rhombohedral Al2Ga3As4Sb (R3m) by hybrid DFT (HSE06) → formation energy -0.46 eV/atom
monoclinic PbBaSr2S4 (P2/m) by DD-r2SCANH → calculated smallest direct gap 3.826 eV
cubic Au4YMg (F-43m) by DFT (r2SCAN) → formation energy -0.53 eV/atom
tetragonal Co3Ru3NbTa (P4mm) by rSCAN → volume 13.2 Å³/atom
tetragonal CdAg2I4 (P-42m) by r2SCAN+D3(BJ)-ATM → static dielectric constant 6.8
tetragonal SnZn4SiO8 (I-4) by rigid-ion Morse (force field) → elastic Debye temperature 368.2 K
trigonal Nb2WS2Se4 (P3m1) by DFT (LDA) → volume 19.1 Å³/atom
orthorhombic NiPtGe2 (Pmc2_1) by DFT-PBEsol → formation energy -0.44 eV/atom
thortveitite (Sc2Si2O7) by DFT (r2SCAN) (remark: without LO-TO splitting) → highest zone-center phonon frequency 1160 cm-1
rhombohedral SnLu2Se (R-3m) by hybrid DFT (HSE06) → calculated band gap 0.00 eV
tetragonal V4Ta2ZrHfGe4 (I4mm) by hybrid DFT (HSE06) → density of states within about 0.4 eV of the Fermi level 0.330 states/eV per atom
monoclinic Hf3Ca2O8 (C2/m), under +2.25% shear between [100] and [010] by DFT (r2SCAN) → calculated band gap 4.73 eV
tetragonal ZrHf2SiO8 (I-42m), in the Hf2ZrGeO8 lattice by hybrid DFT (HSE06) → calculated smallest direct gap 5.835 eV
orthorhombic ZnK2Se2 (Ibam), in the K2ZnTe2 lattice by hybrid DFT (HSE06) (remark: without LO-TO splitting) → highest zone-center phonon frequency 193 cm-1
cubic GaCoMn2 (F-43m), ε_biax = +1.2% in the (001) plane by hybrid DFT (HSE06) (remark: without LO-TO splitting) → highest zone-center phonon frequency 248 cm-1
orthorhombic B4NAs3 (Amm2) by r2SCAN+D3(BJ) → calculated band gap 0.00 eV